DFT results

We ran r²SCAN on brownmillerite-type Ca$_2$Fe$_2$O$_5$ and found that its magnetization M is 0.0 Bohr magnetons per atom. We ran r²SCAN on Heusler MnNi$_2$Sb and found that its magnetization M is 1.1 Bohr magnetons per atom. When it is measured, the saturation moment per atom is 0.825 μB. When AuB$_8$Fe$_8$ in #59 is calculated with r²SCAN (remark: the magnetic order is undecided), the magnetization M is 0.9 Bohr magnetons per atom. When Ba$_3$O$_5$Ti in #140 is calculated with r²SCAN, the magnetization M is 0.0 Bohr magnetons per atom. When CaPb2Sb2 in R-3m is calculated with r²SCAN, the magnetization M is 0.0 Bohr magnetons per atom. When WNiB in Pnma is calculated with r²SCAN, the magnetization M is 0.0 Bohr magnetons per atom. We ran r²SCAN on CaNi9Al9 in R3m and found that its magnetization M is 0.0 Bohr magnetons per atom. When Sc3CoSb2 in Pnma is calculated with r²SCAN, the magnetization M is 0.0 Bohr magnetons per atom.